DFT results

Compound & Symmetry & Method & Remark & Energy of formation [eV per atom] \\
\hline
YScAl$_2$O$_6$ & P-3m1, No. 164 & MACE-MPA-0 (machine-learned potential) & - & -3.38 \\
BNO$_4$ & I-4, No. 82 & SevenNet-l3i5+D3(BJ) (machine-learned potential) & - & -0.80 \\
Ru$_3$SnC & Pm-3m, No. 221 & PET-OMat-S (machine-learned potential) & - & 0.04 \\
Na5AlSe2S2 & P21 & PET-OMat-S (machine-learned potential) & - & -1.13 \\
InAuPdSn & P3m1, No. 156 & DFT-PBEsol & - & -0.37 \\
Cs$_2$Cd$_3$N$_2$Se & P6/mmm, No. 191 & DFT (LDA) & doubtful: it includes the strain energy of another functional's geometry & 0.13 \\
LiBa$_3$VO$_6$ & R-3c, No. 167 & PBE+U & - & -2.81 \\
KSr2AsI2 & P-6m2 & SCAN & - & -1.65 \\